{"compound": "4H-SiC", "space_group": "No. 186", "system": "complex of Cl incorporated on the C sublattice and a Si-on-C antisite, 4H polytype, charge +2, spin 1/2, on the hexagonal site of C and the quasi-cubic site of C, about Cs symmetry, nucleus: Si with 3 C at 1.84 Å, 1 Cl at 2.54 Å and 3 Si at 2.62 to 2.64 Å, with the most spin", "method": "DD-PBE0 on HSE06 geometries", "remark": "the isotropic part lacks core polarization", "isotropic hyperfine interaction with the ²⁹Si nucleus [MHz]": -133, "axial spin-dipolar term b of the ²⁹Si A-tensor (A∥ = a_iso + 2b) [MHz]": -46.3}
{"compound": "low quartz (SiO2)", "system": "complex of Sn incorporated on the Si sublattice and Zr incorporated on the Si sublattice, charge +1, spin 1/2, about C1 symmetry, nucleus: Si with 4 O at 1.59 to 1.63 Å, 3.71 Å from the atom with the most spin", "method": "DD-PBE0 on HSE06 geometries", "remark": "the isotropic part lacks core polarization", "isotropic hyperfine interaction with the ²⁹Si nucleus [MHz]": 0.95, "axial spin-dipolar term b of the ²⁹Si A-tensor (A∥ = a_iso + 2b) [MHz]": -0.32}
{"compound": "GaAs", "system": "complex of Si incorporated on the As sublattice and Zn incorporated on the Ga sublattice, charge -1, spin 1/2, about C3v symmetry, nucleus: Si with 3 Ga at 2.38 Å and 1 Zn at 2.55 Å, part of the defect and with the most spin", "method": "HSE06", "remark": "the isotropic part lacks core polarization", "isotropic hyperfine interaction with the ²⁹Si nucleus [MHz]": -40.6, "axial spin-dipolar term b of the ²⁹Si A-tensor (A∥ = a_iso + 2b) [MHz]": -47.9}
{"compound": "β-Si3N4", "system": "vanadium incorporated on the Si sublattice, charge -2, spin 3/2, about Cs symmetry, nucleus: Si with 4 N at 1.63 to 1.76 Å, 2.95 Å from the atom with the most spin, mean of 2 alike", "method": "DD-PBE0 on HSE06 geometries", "remark": "the isotropic part lacks core polarization", "isotropic hyperfine interaction with the ²⁹Si nucleus [MHz]": -7.24, "axial spin-dipolar term b of the ²⁹Si A-tensor (A∥ = a_iso + 2b) [MHz]": 0.65}
{"compound": "bixbyite In2O3", "space_group": "No. 206", "system": "complex of Mg incorporated on the In sublattice and Si incorporated on the In sublattice, charge +1, spin 1/2, on the In site with 6 O at a mean 2.18 Å and the In site with 6 O at a mean 2.19 Å, about C1 symmetry, nucleus: Si with 4 O at 1.66 to 1.70 Å, part of the defect, 2.81 Å from the atom with the most spin", "method": "HSE06", "remark": "a lower, rearranged state exists; the isotropic part lacks core polarization", "isotropic hyperfine interaction with the ²⁹Si nucleus [MHz]": 3.29, "axial spin-dipolar term b of the ²⁹Si A-tensor (A∥ = a_iso + 2b) [MHz]": -0.40}
{"compound": "zinc-blende SiGe", "system": "Ni incorporated on the Si sublattice, an ordered alloy, charge +1, spin 1/2, about C3v symmetry, nucleus: Si with 4 Ge at 2.40 Å, 7.84 Å from the atom with the most spin, mean of 3 alike", "method": "PBEsol on HSE06 geometries", "remark": "sensitive to the k-mesh; the isotropic part lacks core polarization", "isotropic hyperfine interaction with the ²⁹Si nucleus [MHz]": -4.40, "axial spin-dipolar term b of the ²⁹Si A-tensor (A∥ = a_iso + 2b) [MHz]": -1.39}
{"compound": "Si2N2O", "space_group": "No. 36", "system": "Co incorporated on the Si sublattice, charge -2, spin 3/2, about C1 symmetry, nucleus: Si with 1 O at 1.56 Å and 3 N at 1.74 to 1.75 Å, 3.13 Å from the atom with the most spin", "method": "PBEsol on HSE06 geometries", "remark": "the isotropic part lacks core polarization", "isotropic hyperfine interaction with the ²⁹Si nucleus [MHz]": -6.73, "axial spin-dipolar term b of the ²⁹Si A-tensor (A∥ = a_iso + 2b) [MHz]": -0.63}
{"compound": "hexagonal La2O3", "space_group": "No. 164", "system": "complex of Si incorporated on the La sublattice and an O vacancy, charge 0, spin 1/2, on the O site with 4 La at a mean 2.39 Å, about Cs symmetry, nucleus: Si with 3 O at 1.71 to 1.74 Å, part of the defect, 3.96 Å from the atom with the most spin", "method": "HSE06", "remark": "this charge is never the stable one; the isotropic part lacks core polarization", "isotropic hyperfine interaction with the ²⁹Si nucleus [MHz]": -49.0, "axial spin-dipolar term b of the ²⁹Si A-tensor (A∥ = a_iso + 2b) [MHz]": -2.25}
{"compound": "Si", "system": "complex of Au at a substitutional site and Te at a substitutional site, charge 0, spin 1/2, about Cs symmetry, nucleus: Si with 3 Si at 2.32 Å and 1 Au at 2.35 Å, 2.35 Å from the atom with the most spin", "method": "DD-PBE0 on HSE06 geometries", "remark": "rough, as it's sensitive to the k-mesh; the isotropic part lacks core polarization", "isotropic hyperfine interaction with the ²⁹Si nucleus [MHz]": 16.8, "axial spin-dipolar term b of the ²⁹Si A-tensor (A∥ = a_iso + 2b) [MHz]": 0.57}
{"compound": "sapphire (Al2O3)", "system": "complex of Si incorporated on the Al sublattice and Si incorporated on the Al sublattice, charge -1, spin 1/2, about C3 symmetry, nucleus: Si with 3 O at 1.63 Å and 1 Si at 2.15 Å, part of the defect, 2.15 Å from the atom with the most spin", "method": "r2SCAN on HSE06 geometries", "remark": "this charge is never the stable one; the isotropic part lacks core polarization", "isotropic hyperfine interaction with the ²⁹Si nucleus [MHz]": -5.56, "axial spin-dipolar term b of the ²⁹Si A-tensor (A∥ = a_iso + 2b) [MHz]": -1.09}
{"compound": "ZrSiO4", "space_group": "I41/amd", "system": "P on Si's site next to a vacancy of Si, charge 0, spin 1/2, about Cs symmetry, nucleus: Si with 4 O at 1.62 to 1.64 Å, 4.32 Å from the atom with the most spin, mean of 2 alike", "method": "HSE06", "remark": "the isotropic part lacks core polarization", "isotropic hyperfine interaction with the ²⁹Si nucleus [MHz]": 0.58, "axial spin-dipolar term b of the ²⁹Si A-tensor (A∥ = a_iso + 2b) [MHz]": -0.13}
{"compound": "HfSiO4", "space_group": "I41/amd", "system": "Si on Hf's site next to a vacancy of O, charge -1, spin 1/2, about C1 symmetry, nucleus: Si with 3 O at 1.74 to 1.76 Å, part of the defect and with the most spin", "method": "DD-PBE0 on HSE06 geometries", "remark": "the isotropic part lacks core polarization", "isotropic hyperfine interaction with the ²⁹Si nucleus [MHz]": -2421, "axial spin-dipolar term b of the ²⁹Si A-tensor (A∥ = a_iso + 2b) [MHz]": -49.8}
{"compound": "GaP", "system": "complex of Si incorporated on the Ga sublattice and a Ga vacancy, charge +1, spin 3/2, about Cs symmetry, nucleus: Si with 4 P at 2.26 to 2.29 Å, part of the defect, 5.97 Å from the atom with the most spin", "method": "PBEsol on HSE06 geometries", "remark": "the ground state is unsure; not a gapped ground state in this method; the isotropic part lacks core polarization", "isotropic hyperfine interaction with the ²⁹Si nucleus [MHz]": -1.54, "axial spin-dipolar term b of the ²⁹Si A-tensor (A∥ = a_iso + 2b) [MHz]": -0.40}